DFT results

* substrate-free HfO2 film with a thickness of 2 cation layers, cut parallel to the (111) plane of the polar Pca21 crystal, polar axis [001], (1×2) surface cell of 90 Å², 1 O²⁻ per cell transferred from the P− to the P+ surface, signs refer to the as-cut polarization: r2SCAN+rVV10 (remark: not checked against measurements; the film left that phase as it relaxed, and what it became depends on the search) mean bond length of O bound to 2 cations (at the polarization's negative face) 1.97 Å, mean Bader charge of O bound to 2 cations (at the polarization's negative face) -1.25 e, mean bond length of O bound to 3 cations (at the polarization's negative face) 2.12 Å, mean Bader charge of O bound to 3 cations (at the polarization's negative face) -1.33 e, mean bond length of O bound to 4 cations (at the polarization's negative face) 2.21 Å, mean Bader charge of O bound to 4 cations (at the polarization's negative face) -1.36 e
* vacuum-separated Hf0.5Zr0.5O2 (112) slab containing 8 cation planes and constructed from the tetragonal structure (space group P42/nmc), indices for lattice parameters 3.6, 3.6 and 5.2 Å, cation planes alternately Hf and Zr, ε_biaxial = -3%, pristine surfaces: r2SCAN+rVV10 (remark: not checked against measurements; the film left that phase as it relaxed, and what it became depends on the search) mean bond length of O bound to 2 cations (at the surface) 2.04 Å, mean Bader charge of O bound to 2 cations (at the surface) -1.23 e, mean bond length of O bound to 3 cations (at the surface) 2.13 Å, mean Bader charge of O bound to 3 cations (at the surface) -1.30 e
* free-standing (010) slab of antipolar orthorhombic (Pbca) ZrO2 with 6 cation layers, Miller indices referred to a 10.1 × 5.3 × 5.1 Å cell, clean surface: r2SCAN+rVV10 (remark: not checked against measurements) mean bond length of O bound to 2 cations (at the surface) 1.96 Å, mean Bader charge of O bound to 2 cations (at the surface) -1.21 e, mean bond length of O bound to 3 cations (at the surface) 2.10 Å, mean Bader charge of O bound to 3 cations (at the surface) -1.33 e, mean bond length of O bound to 4 cations (at the surface) 2.26 Å, mean Bader charge of O bound to 4 cations (at the surface) -1.38 e